Q: What does r²SCAN+U give for tetragonal Bi2ZnTiO6 [I4mm]?
A: The density ρ is 7.82 g/cm3.

Task: estimate the r²SCAN result for rhombohedral CaTaN2 [R-3m].
Answer: density ρ 8.61 g/cm3, E_compound − E_competing phases 14 meV/atom and total DOS at the Fermi energy 0.31 per eV per atom

Q: What does r²SCAN+U give for orthorhombic TlFeOF2 [Imma]?
A: The density ρ is 7.69 g/cm3 and the E_compound − E_competing phases is 92 meV/atom.

Task: estimate the r²SCAN result for NiWN2 [P63/mmc].
Answer: density ρ 11.81 g/cm3, cohesive energy per atom 5.81 eV atom⁻¹ and total DOS at the Fermi energy 0.02 per eV per atom

Task: estimate the r²SCAN result for Li2PbO2 [Pmn21].
Answer: density ρ 6.01 g/cm3, E_compound − E_competing phases 43 meV/atom and cohesive energy per atom 3.98 eV atom⁻¹

Experiment gives SO2 (phase not stated) a density of 1.928 g/cm³ (82 K).
Task: estimate the r²SCAN+D4 result for orthorhombic SO2 [Aea2].
Answer: density ρ 2.03 g/cm3 and E_compound − E_competing phases -36 meV/atom

As measured, VS (phase not stated) has a density of 4.89 g/cm³.
Q: What does GGA-PBE give for MnP-type VS?
A: The density ρ is 5.08 g/cm3, the E_compound − E_competing phases is 64 meV/atom, the cohesive energy per atom is 5.13 eV atom⁻¹ and the total DOS at the Fermi energy is 0.97 per eV per atom.

Q: What does r²SCAN give for rhombohedral Ag5Bi3O12 [R-3]?
A: The density ρ is 8.35 g/cm3, the E_compound − E_competing phases is 50 meV/atom, the cohesive energy per atom is 3.29 eV atom⁻¹ and the total DOS at the Fermi energy is 0.23 per eV per atom.

Task: estimate the r²SCAN result for monoclinic Sr2Pt3O8 [C2/m].
Answer: density ρ 8.95 g/cm3, E_compound − E_competing phases 47 meV/atom and cohesive energy per atom 4.78 eV atom⁻¹

Q: What does r²SCAN give for La3Cu3Sb4 [I-43d]?
A: The density ρ is 7.52 g/cm3, the E_compound − E_competing phases is -5 meV/atom and the cohesive energy per atom is 4.32 eV atom⁻¹.

Q: What does r²SCAN give for hexagonal SrLa2Hg6 [P6/mmm]?
A: The density ρ is 10.70 g/cm3, the E_compound − E_competing phases is 4 meV/atom, the cohesive energy per atom is 1.95 eV atom⁻¹ and the total DOS at the Fermi energy is 0.63 per eV per atom.

Task: estimate the r²SCAN result for orthorhombic CsCr2NS2 [Pmm2].
Answer: density ρ 4.50 g/cm3, E_compound − E_competing phases 90 meV/atom and cohesive energy per atom 4.06 eV atom⁻¹